First-principles data

formula & system & functional & remark & result \\
\hline
native oxide of tungsten, modeled as amorphous WO$_{3}$ with 4.1 OH per nm² & reaction Hf(NMe2)4 → HfC8H24N4(H2)* (in which the surface's O-H bond parts, with what it took from the surface in brackets; Hf(NMe2)4 = tetrakis(dimethylamido)hafnium) at a full inhibitor layer of (dimethylamino)trimethylsilane (bound by SiMe3(NMe2) + H* → SiC3H9* + C2H7N; 2.7 per nm²), 1.46 nm² cell & r²SCAN+rVV10 & not checked against measurements; one patch of a glass that a learned potential made & energy change of reaction from isolated reactants to adsorbed products 1.14 eV \\
fragmentation of surface-bound CHC into surface-bound CH and a carbon adatom on the (001) face of beta-Mo$_{2}$N terminated by molybdenum and nitrogen & - & RPBE//rev-vdW-DF2 & not checked against measurements & Δ$_{r}$E for separately adsorbed species -1.10 eV \\
the reaction CH2C(O)CC(CH)O* + O* → CH2C(O)CC(C)O* + OH* on Mo(110) & - & RPBE//rev-vdW-DF2 & not checked against measurements & Δ$_{r}$E for separately adsorbed species 0.77 eV \\
reaction Ru(cyclo[C(C(CH3)2)CHCHC(CH3)CHCH])(chd)* → Ru(chd)* + cyclo[C(C(CH3)2)CHCHC(CH3)CHCH]* on Ru(0001) & chd: 1,3-cyclohexadiene & RPBE//rev-vdW-DF2 & this method puts whole depositions too far uphill; a bond is so stretched that an adsorbate may be little more than its pieces & Δ$_{r}$E for separately adsorbed species -1.33 eV \\